formula, space group, system, theory, remark, result
In on Al's site near the interface of amorphous Al2O3 on amorphous InGaZn4O7, -, "0.9 Å into the amorphous Al2O3 from interface 2, at a site bonded to 5 O", r2SCAN meta-GGA, one site in one model; shallow levels aren't counted, stable charge across the gap of amorphous InGaZn4O7 0.00 e
Si-doped zinc-blende Zn0.67Mg0.33O (4.17% of cation sites) with 4.17% compensating cation vacancies, -, "cell and ions relaxed to zero stress, single Zn28Mg16Si2O48 SQS cell", r2SCAN meta-GGA, not checked against measurements, energy relative to the wurtzite phase 42.9 meV per formula unit
V_As near the Al2O3/As-terminated GaAs(001) interface, -, "6.5 Å into the GaAs from interface 1, the upper As-terminated (001) face of GaAs against Al2O3, at a site bonded to 4 Ga", r2SCAN meta-GGA, one site in one model; not converged with the cell's size; the same calculation in HSE06 missed its lab check, transition level above valence band of GaAs (+1/-1) 0.44 eV
(2×2) phase of fcc-site O on Ir(111) at 1/4 ML coverage, -, "Co atom (bonded to 5 C and Co) of intact adsorbed dicobalt hexacarbonyl tert-butylacetylene, at a coverage of 0.98/nm²", PBEsol ΔSCF on r2SCAN+rVV10 geometries, "not checked against measurements; at best metastable, as a reacted form is lower; less sure for a transition metal in a compound", "core-level Co 2p3/2 binding-energy shift (relative to Co bonded to 5 C and Co in gaseous CCTBA, after adding the adsorbate-free surface's work function) -1.64 eV"
Cl on N's site beside Cl on N's site in free-standing monolayer h-BN, -, -, HSE06 hybrid DFT, the same atoms are lower as another defect; the conduction band edge is a weakly bound state; an unsure charge correction; such values missed their lab check, transition level below conduction band (+2/+1) 6.07 eV; transition level below conduction band (-1/-2) -0.64 eV
a-Ga-Zn-O (cation ratio Ga:Zn = 1:1), -, "O atom (bonded to 2 Ga and 1 Zn; 3.29 Å from the defect) at an O vacancy with one H 2.4 Å away (charge -1; as H on metal; the missing O was bonded to 1 Ga and 2 Zn; the metals nearest to the vacant site are Ga at 1.4 Å, Zn at 1.6 Å, Zn at 1.7 Å, Ga at 3.3 Å and Ga at 3.4 Å)", r2SCAN meta-GGA, such values missed their lab check; a learned potential made the glass; metals trap two of the electrons, quadrupole coupling C_Q of ¹⁷O 3.84 MHz; field-gradient asymmetry η 0.80
B1 MgO, -, "Li_Mg–Li_Mg complex, charge -1, spin 1/2, about C2v symmetry, nucleus: Li with 5 O at 2.02 to 2.19 Å, part of the defect, 2.33 Å from the atom with the most spin, mean of 2 alike", PBEsol on HSE06 geometries, "HSE06, which gave the structure, may spread the hole too far", isotropic ⁷Li hyperfine coupling a -2.04 MHz; axial ⁷Li hyperfine coupling b (A∥ = a + 2b) 0.90 MHz; quadrupole coupling eQVzz/h of ⁷Li -0.01 MHz; net spin on the atom (in its Voronoi cell) 0.000 electrons
beta-Si3N4, -, "P_Si–Ti_Si complex, charge 0, spin 1/2, about C1 symmetry, nucleus: N with 3 Si at 1.74 to 1.76 Å, 3.16 Å from the atom with the most spin", DD-PBE0 on HSE06 geometries, -, isotropic ¹⁴N hyperfine coupling a 5.25 MHz; axial ¹⁴N hyperfine coupling b (A∥ = a + 2b) 0.57 MHz; quadrupole coupling eQVzz/h of ¹⁴N -2.37 MHz; net spin on the atom (in its Voronoi cell) 0.015 electrons
W diffusion along the Σ7 (0001) twist grain boundary in hcp Ru, -, -, RPBE, the same calculation in r2SCAN missed its lab check, migration barrier of the pair of substitutional W and a vacancy on Ru sites (along [3-1-20]) 1.57 eV; migration barrier of the pair of substitutional W and a vacancy on Ru sites (along [-15-40]) 1.57 eV
a-In-Zn-O (cation ratio In:Zn = 1:5), -, "O atom (bonded to 4 Zn; 3.27 Å from the defect) at an O vacancy with one H 2.7 Å away (charge -1; as H on metal; the missing O was bonded to 4 Zn; the metals nearest to the vacant site are Zn at 1.6 Å, Zn at 1.7 Å, Zn at 1.7 Å, Zn at 2.8 Å and Zn at 3.1 Å)", LAK on r2SCAN geometries, "such values missed their lab check; a learned potential made the glass; metals trap two of the electrons, and in HSE06 such forms are almost never as stable as charge +1", quadrupole coupling C_Q of ¹⁷O -1.74 MHz
"hydroxylated α-cristobalite SiO2(101) (4.9 OH/nm², single silanols)", -, "etch step (*O)SiF3 + HCOOH(g) → *OH + SiF3(OCHO)(g) (HCOOH breaking the last Si-O back bond; once the site has reacted with 2 HF), A_cell = 1.63 nm²", r2SCAN+rVV10, the saddle covers only a later part of the step; the saddle may be that of another motion, Si-O distance at the transition state (a bond that the reaction forms) 1.66 Å; O-H distance at the transition state (a bond that the reaction forms) 0.98 Å; O-H distance at the transition state (a bond that the reaction breaks) 1.74 Å; Si-O distance at the transition state (a bond that the reaction breaks) 2.86 Å
a-Ga-Zn-O (cation ratio Ga:Zn = 1:5), -, "Ga atom (neighbours O at 1.84, 1.94, 1.95, 1.99 and 2.11 Å; nearest metal Zn at 2.90 Å), defect-free quenched configuration #3", r2SCAN meta-GGA, not checked against measurements; a learned potential made the glass, initial-state Ga 1s binding-energy shift (relative to its element's mean in the defect-free film) 0.15 eV
H-terminated Si0.5Ge0.5(100)-(2×1) (one H per dimer atom), -, "surface Si atom (bonded to Si and 2 Ge, and to Si of the adsorbate; level with the adsorbate-free surface's top heavy atom) beside the adsorbed product of the step Si-H* + SiH3(NiPr2) → Si-SiH3* + HNiPr2, at a coverage of 0.82/nm²", r2SCAN+rVV10, one random arrangement of the alloy; the product may have lower forms, bond length Si-Si 2.36 Å; shortest bond length Si-Ge 2.40 Å; longest bond length Si-Ge 2.45 Å; bond length Si-Si (to the adsorbate) 2.33 Å
InGaZnO4 in a low-density amorphous state at 4.75 g/cm³, -, "O atom (bonded to 2 In and 1 Zn; 3.38 Å from the defect) at an O vacancy with one H 4.1 Å away (charge +1; as H on metal; the missing O was bonded to 2 Ga and 1 Zn; the metals nearest to the vacant site are Zn at 2.0 Å, Ga at 2.5 Å, Ga at 3.3 Å, In at 3.6 Å and In at 3.7 Å)", LAK on r2SCAN geometries, such values missed their lab check; a learned potential made the glass; includes a lasting rearrangement of the glass, quadrupole coupling C_Q of ¹⁷O 4.59 MHz
monoclinic HfO2, P21/c, "Nb on Hf's site next to interstitial O, charge 0, spin 1/2, about C1 symmetry, nucleus: Hf with 8 O at 2.06 to 2.34 Å, 2.11 Å from the atom with the most spin", PBEsol on HSE06 geometries, this charge is never the stable one; the isotropic part lacks core polarization, isotropic ¹⁷⁷Hf hyperfine coupling a -20.8 MHz; axial ¹⁷⁷Hf hyperfine coupling b (A∥ = a + 2b) -0.51 MHz
"loss of one Cl atom from adsorbed SiCl2F to the surface, forming SiClF* and Cl*, on Si-terminated Mo5Si3(110)", -, -, harmonic transition-state theory on rev-vdW-DF2, this method missed its lab check on barriers, "log10 of the forward rate constant in s⁻¹ (200 °C) 9.7; log10 of the forward rate constant in s⁻¹ (300 °C) 10.3; log10 of the forward rate constant in s⁻¹ (400 °C) 10.7; log10 of the backward rate constant in s⁻¹ (300 °C, per site at unit coverages) 3.8"
the gas-phase protolysis SiCl4 + CH3C(O)OH → SiCl3OC(CH3)(O) + HCl, -, -, ωB97M-V//ωB97X-D3(BJ), -, Eckart tunneling factor at the highest transition state (100 °C) 1; Eckart tunneling factor at the highest transition state (200 °C) 1; Eckart tunneling factor at the highest transition state (300 °C) 1; Eckart tunneling factor at the highest transition state (400 °C) 1
gaseous AlMe2(SiMe3), -, name: dimethyl(trimethylsilyl)aluminium, binary-encounter-Bethe (BEB) theory on G0W0 levels//ωB97X-D3(BJ), not checked against measurements, electron energy at the peak of the ionization cross section 65 eV
silicon–bromine bond scission in SiH3-Br on reaction with HF2⁻ under aqueous conditions, -, "3 additional explicit water molecules, 1 M etchant, associative mechanism", ωB97M-V/SMD//B3LYP-D4, "this method missed its lab check; rough, as its top isn't a saddle", "Gibbs energy barrier at 25 °C (largest rise from the reactants or any minimum reached first) 23.9 kJ/mol; log10 of the Eyring rate per bond in s⁻¹ (25 °C, 1 mol/L of etchant) 8.6; log10 of the second-order Eyring rate constant per bond in L mol⁻¹ s⁻¹ (25 °C, dilute limit) 8.6"
a single Al adatom on bare anatase TiO2(101), -, -, DFT (PBEsol), "the same calculation in r2SCAN+rVV10 missed its lab check on barriers; the adatom is metastable, as it's lower once it enters or rearranges the surface; it lies within the top layers, so is no ordinary adatom", hopping diffusion barrier in the easiest direction 1.778 eV; hopping diffusion barrier in the second easiest direction 2.383 eV
interstitial H in amorphous Ga2O3, -, 180-atom sample no. 8, DD-PBE0 + transition-state theory with r2SCAN prefactors, "a learned potential made the glass; the activation energy is too high, to judge by measurements", "log10 of the defect's diffusivity in cm²/s (charge +1, at 100 °C) -17.5; log10 of the defect's diffusivity in cm²/s (charge +1, at 200 °C) -14.2; log10 of the defect's diffusivity in cm²/s (charge +1, at 300 °C) -12.1; log10 of the defect's diffusivity in cm²/s (charge +1, at 400 °C) -10.7"
O_i at the a-SiO2/a-InGaZnO4 interface (model no. 2), -, "on the a-InGaZnO4 side, 5.2 Å from interface 2, bonds: 1 O at charge +2, 1 Si and 2 Zn at charge -2", r2SCAN meta-GGA, one site in one model; the defect moves or rebonds away from this site; its depth differs with its charge; the same calculation in HSE06 missed its lab check, effective correlation energy U (charge +1) 0.36 eV; effective correlation energy U (charge 0) 0.56 eV; effective correlation energy U (charge -1) -0.17 eV
otherwise bare GaAs(111)A-(2 × 2) surface, -, "reaction H2(g) + Cl* → H* + HCl(g) (exchange with a surface group; the molecule's H atom bonds to the surface group's Cl atom, and the rest of the molecule stays on the surface) at a surface Ga atom, H bonded to a neighbouring As, A = 1.66 nm² per cell", ωB97M-V//r2SCAN+rVV10, not checked against measurements, "adsorption energy before reaction (negative if bound) -0.11 eV; reaction energy (from the separated reactants to the separated products) 1.16 eV; reaction energy (from the separated reactants to the adsorbed products, before desorption) 0.84 eV; desorption energy of the gaseous product 0.32 eV"
O vacancy near the interface of monoclinic ZrO2(001) on amorphous SiO2, -, "distance to interface 2 = 0.6 Å, in a-SiO2, nearest neighbors 1 × Si, 1 × Zr", HSE06 hybrid DFT, one site in one model; one charge is only metastable; this method missed its lab check, transition level above valence band of monoclinic ZrO2 (-1/-2) 5.54 eV; transition level below conduction band of monoclinic ZrO2 (-1/-2) -0.34 eV; transition level above valence band of amorphous SiO2 (-1/-2) 6.17 eV; transition level below conduction band of amorphous SiO2 (-1/-2) 1.30 eV
Au adatom on free-standing monolayer BiOCl, -, -, HSE06 hybrid DFT, depends on the cell's size; the same atoms are lower as another defect; one charge is never the lowest in HSE06 (negative U); such values missed their lab check, transition level above valence band (0/-1) 2.44 eV; transition level below conduction band (0/-1) 1.33 eV; transition level relative to the vacuum level (0/-1) -5.74 eV
otherwise hydrogen-terminated 4H-SiC(0001) surface with steps one bilayer high, -, "reaction H(g) + NH2* → NH* + H2(g) (abstraction by a radical) at a surface C atom at a step's edge, H bonded to a neighbouring C, A = 2.62 nm² per cell", ωB97M-V//r2SCAN+rVV10 with a CCSD(T) cluster correction, r2SCAN+rVV10 missed its lab check on barriers, "activation barrier (from the adsorbed state) 0.34 eV; transition-state energy (relative to the separated reactants) 0.32 eV; reverse barrier (from the adsorbed products) 0.91 eV; overall barrier (largest rise from any state to a later one, desorption included) 0.34 eV"
Ga vacancy near the HfO2/GaAs(110) interface, -, "1.1 Å into the GaAs from interface 2, the lower (110) face of GaAs against HfO2, at a site bonded to 3 As + 1 O, Fermi level at the VBM of GaAs, against α-Ga", r2SCAN meta-GGA, one site in one model; includes a wider rearrangement of the stack; not converged with the cell's size; not checked against measurements, formation energy (charge -2) 3.56 eV; formation energy (charge -3) 3.71 eV
amorphous 1:3:6 indium-gallium-zinc oxide, -, "Zn atom (bonded to 4 O at 1.90 to 2.32 Å), defect-free quenched configuration #8", r2SCAN with semicore states, "such values missed their lab check; a learned potential made the glass; the sign means little, as η is near 1", quadrupole coupling C_Q of ⁶⁷Zn 33.0 MHz
a-Ga-Zn-O (cation ratio Ga:Zn = 5:1), -, "O atom (bonded to 2 Ga and 1 Zn; 3.55 Å from the defect) at an O vacancy holding two H (charge +2; as one H on metal and a hydroxyl; the missing O was bonded to 3 Ga; nearest metals Ga at 1.9 Å, Ga at 2.0 Å, Ga at 2.1 Å, Zn at 3.0 Å and Ga at 3.1 Å)", r2SCAN meta-GGA, "not checked against measurements; a learned potential made the glass; without the cell's charged background, about 0.2 eV higher per unit of positive charge; with the core hole its sign may differ", initial-state O 1s binding-energy shift (relative to its element's mean in the defect-free film) 0.37 eV; initial-state O 1s binding-energy shift (relative to the same atom without the defect) -0.10 eV
saddle-point configuration for an inward H hop at the Mo(111) surface, -, "H overlayer of 15.5 nm⁻² (8/cell), least-bound adatom between its lowest-energy sites at depth ≤ 2.15 Å and at 2.15–4.3 Å, the rest remaining on the surface", rev-vdW-DF2, the saddle leads to a state with another adatom moved, vibrational frequency of H in the fixed host (lower of two modes across the path) 1251 cm⁻¹; vibrational frequency of H in the fixed host (higher of two modes across the path) 2025 cm⁻¹
MnCl2 (10-14), -, "reaction Mn(C2H5)* + Cl* + C2H6(g) → Mn(C2H5)2* + HCl(g) at a top Mn atom (originally bonded to 5 Cl), 1.58 nm² slab cell", ωB97M-V//r2SCAN+rVV10, not checked against measurements; a state may be metastable, reaction energy of the ligand's uptake 2.73 eV
a-In-Ga-O (cation ratio In:Ga = 1:2), -, "O atom (neighbours Ga at 1.80 Å (which has 4 O), In at 2.10 Å (5 O), In at 2.31 Å (6 O)), pristine, quenched model 8, 1 eV broadening, energies calibrated against the measured ZnO peak", LAK with a full core hole on r2SCAN geometries, such values missed their lab check; a learned potential made the glass, onset of the O K-edge absorption (where the cross-section reaches 0.25 Mb) 531.85 eV; centroid of the O K-edge absorption (over 528 to 548 eV) 538.31 eV; peak energy of the O K-edge absorption (1st of 3 peaks) 533.5 eV; peak energy of the O K-edge absorption (2nd of 3 peaks) 537.3 eV; peak energy of the O K-edge absorption (3rd of 3 peaks) 543.1 eV